Simulation summary

Task: estimate the PET-OMat-S (machine-learned potential) result for a freestanding sheet of MoSeTe.
Answer: average in-plane Young's modulus Y_2D 81.66 N/m